At the LAK on r2SCAN geometries level, diamond-structure Si (Fd-3m) in which Mg replaces 0.781% of the atoms (N_Mg = 3.9×10²⁰ cm⁻³) (periodically doped with neutral impurities, r2SCAN cell parameters from before doping, excluding SOC) (remark: not checked against measurements; its carriers are neither clearly free nor bound; the valence band edge is ill-defined) shows a change in energy with doping of the lowest level split from the top of the valence band, for majority spin of -0.277 eV, a spectral weight carried by the lowest level split from the top of the valence band, for majority spin of 33 %, a doping-induced energy shift of the second-lowest VBM sublevel, majority spin of 0.182 eV and a majority-spin spectral weight carried by the second-lowest level arising from the splitting of the valence band maximum (VBM) of 66 %.
According to HISS, interstitial Zn near the amorphous-SiO2-on-amorphous-InGaZnO4 interface (model 2) (0.7 Å into the amorphous SiO2 from interface 1, bonded to 4 O at charge +2, bonded to 4 O at charge 0, Fermi level at the VBM of amorphous InGaZnO4, against hcp Zn) (remark: one site in one model; includes a wider rearrangement of the stack; a hybrid's energy for a metal is a doubtful reference; not checked against measurements) has a formation energy (q = 0) of -0.01 eV.